Q: What does RPBE on rescaled r2SCAN geometries give for a self-supporting film (orientation (110), thickness 1.25 nm) of OsSi [Pm-3m] (6 atomic layers) (remark: this method missed its lab check on elements' work functions)?
A: The electron work function is 4.91 eV.

Task: estimate the RPBE//r2SCAN+rVV10 result for Br adsorbed on clean ZrN(100), coverage 4.8 nm⁻² (0.84 nm² cell).
Answer: φ 5.34 eV and work-function difference, modified minus unmodified surface 3.21 eV

Task: estimate the r2SCAN result for a free-standing 1.94 nm thick (001) film of Al3Zr [I4/mmm] (D023 structure, 13 atomic layers, both faces Al-terminated and cut 2.14 Å above the next Al/Zr layer) (remark: this method missed its lab check on elements' work functions).
Answer: electron work function 4.20 eV

Q: What does r2SCAN give for a freestanding NW (wire axis ∥ [2-1-10], D = 0.95 nm) of Al₃Ir [P6₃/mmc] (20 atoms per repeat, as Al15Ir5) (remark: this method missed its lab check on elements' work functions)?
A: The electron work function is 4.42 eV.

Task: estimate the PBEsol on rescaled r2SCAN geometries result for a free-standing 1.75 nm thick (001) film of TiSi [Pnma] (28 atomic layers, both faces Si/Ti-terminated and cut 1.13 Å above the next Si/Ti layer) (remark: this method missed its lab check on elements' work functions).
Answer: electron work function 3.97 eV

Q: What does rev-vdW-DF2 give for C₂H₄(ads) on Rh(100) (1.16 nm² cell) (remark: at best metastable in rev-vdW-DF2; a forced packing, past saturation)?
A: The surface work function at 7.7 adsorbates/nm² is 3.91 eV and the average Bader charge per adsorbate at a coverage of 7.7 nm⁻² is -0.19 e.

Task: estimate the PBEsol result for a freestanding NW (wire axis ∥ [100], D = 0.73 nm) of Ni [Fm-3m] (14 atoms per repeat) (remark: this method missed its lab check on elements' work functions).
Answer: electron work function 4.54 eV

Task: estimate the rev-vdW-DF2//r2SCAN+rVV10 result for bare Ag(111) following sulfur adsorption, 3.5 × 10¹⁴ cm⁻² S added (0.86 nm² cell) (remark: r2SCAN+rVV10 missed its lab check on level shifts).
Answer: φ 5.74 eV and work-function difference, modified minus unmodified surface 1.01 eV

Task: estimate the PBEsol on rescaled r2SCAN geometries result for a self-supporting film (orientation (111), thickness 0.71 nm) of Au [Fm-3m] (3 atomic layers, with 6.8 Cl atoms/nm² adsorbed in an ordered layer on the top face) (remark: this method missed its lab check on elements' work functions).
Answer: electron work function W, mean of the top and bottom sides 5.67 eV

Task: estimate the r2SCAN+rVV10 result for bare Ru(10-10) following bromine adsorption, 17.4 × 10¹⁴ cm⁻² Br added (0.92 nm² cell) (remark: a lower structure may exist; a rebuilt layer, which a real surface needn't reach; its electronic state is in doubt; r2SCAN+rVV10's magnetism here may be an artefact; this method missed its lab check on level shifts).
Answer: φ 6.25 eV and work-function difference, modified minus unmodified surface 1.39 eV

Task: estimate the RPBE on rescaled r2SCAN geometries result for a freestanding NW (wire axis ∥ [010], D = 1.33 nm) of IrSi [Pnma] (32 atoms per repeat, as Ir16Si16) (remark: this method missed its lab check on elements' work functions).
Answer: electron work function 4.54 eV

Task: estimate the r2SCAN+rVV10 result for cubic-phase TaN (100) surface, bare before adsorption, with 7.8 × 10¹⁴ O atoms/cm² adsorbed (0.77 nm² cell) (remark: a rebuilt layer, which a real surface needn't reach; r2SCAN+rVV10's magnetism here may be an artefact; the starting surface has a lower form).
Answer: φ 4.26 eV

Task: estimate the r2SCAN+rVV10 result for bare Ir(100) following chlorine adsorption, 20.4 × 10¹⁴ cm⁻² Cl added (1.18 nm² cell) (remark: a rebuilt layer, which a real surface needn't reach; r2SCAN+rVV10's magnetism here may be an artefact; this method missed its lab check on level shifts).
Answer: φ 7.36 eV and work-function difference, modified minus unmodified surface 1.63 eV

Task: estimate the RPBE//r2SCAN+rVV10 result for initially bare Pd(100), after adsorbing 19.8 Cl per nm² (1.21 nm² cell) (remark: a rebuilt layer, which a real surface needn't reach; its electronic state is in doubt; r2SCAN+rVV10 missed its lab check on level shifts; r2SCAN+rVV10's magnetism here may be an artefact).
Answer: φ 5.83 eV and work-function difference, modified minus unmodified surface 0.92 eV

Task: estimate the RPBE on rescaled r2SCAN geometries result for a freestanding NW (wire axis ∥ [0001], D = 1.02 nm) of Ta₂N [P-3m1] (30 atoms per repeat, as Ta20N10) (remark: this method missed its lab check on elements' work functions).
Answer: electron work function 3.77 eV

Q: What does RPBE on rescaled r2SCAN geometries give for a self-supporting film (orientation (111), thickness 0.76 nm) of CoSi [P2₁3] (12 atomic layers, unlike faces with the top one Co-terminated and cut 0.71 Å above the next Si layer, with 3 N atoms/nm² adsorbed in an ordered layer on the top face) (remark: this method missed its lab check on elements' work functions)?
A: The electron work function W, mean of the top and bottom sides is 5.01 eV.

Q: What does PBEsol on rescaled r2SCAN geometries give for a freestanding NW (wire axis ∥ [2-1-10], D = 0.76 nm) of Pt₂Al₃ [P-3m1] (12 atoms per repeat, as Al7Pt5) (remark: this method missed its lab check on elements' work functions)?
A: The electron work function is 4.41 eV.

Q: What does rev-vdW-DF2 give for MoO₃(ads) on Mo(111) (1.2 nm² cell)?
A: The surface work function at 0.8 adsorbates/nm² is 4.69 eV, the average Bader charge per adsorbate at a coverage of 0.8 nm⁻² is -1.41 e, the surface work function at 1.7 adsorbates/nm² is 5.12 eV, the average Bader charge per adsorbate at a coverage of 1.7 nm⁻² is -1.66 e, the surface work function at 2.5 adsorbates/nm² is 5.50 eV and the average Bader charge per adsorbate at a coverage of 2.5 nm⁻² is -1.56 e.

Q: What does r2SCAN+rVV10 give for S adsorbed on clean TiN(100), coverage 5.6 nm⁻² (0.71 nm² cell) (remark: a rebuilt layer, which a real surface needn't reach)?
A: The φ is 5.95 eV and the work-function difference, modified minus unmodified surface is 3.15 eV.

Task: estimate the r2SCAN result for a freestanding NW (wire axis ∥ [111], D = 0.43 nm) of TaC [Fm-3m] (10 atoms per repeat, as Ta5C5) (remark: this method missed its lab check on elements' work functions; partly reconstructed from the ideal cut; magnetic here, unlike the bulk, perhaps spuriously).
Answer: electron work function 4.12 eV

Task: estimate the RPBE on rescaled r2SCAN geometries result for a freestanding NW (wire axis ∥ [110], D = 0.56 nm) of PtAl₂ [Fm-3m] (6 atoms per repeat, as Al4Pt2) (remark: this method missed its lab check on elements' work functions; partly reconstructed from the ideal cut).
Answer: electron work function 4.13 eV

Q: What does r2SCAN give for a self-supporting film (orientation (110), thickness 0.48 nm) of HfN [Fm-3m] (3 atomic layers) (remark: this method missed its lab check on elements' work functions; magnetic here, unlike the bulk, perhaps spuriously)?
A: The electron work function is 3.85 eV.

Task: estimate the rev-vdW-DF2 result for an Al/Cu-terminated θ-CuAl₂(101) slab with adsorbed CN (1.41 nm² cell) (remark: the surface itself rearranges).
Answer: surface work function at 4.3 adsorbates/nm² 4.75 eV and average Bader charge per adsorbate at a coverage of 4.3 nm⁻² -1.03 e

Q: What does rev-vdW-DF2 give for C₂H₅-covered Al/Ru-terminated RuAl(110) (1.01 nm² cell) (remark: a forced packing, past saturation)?
A: The surface work function at 9.9 adsorbates/nm² is 3.25 eV and the average Bader charge per adsorbate at a coverage of 9.9 nm⁻² is -0.38 e.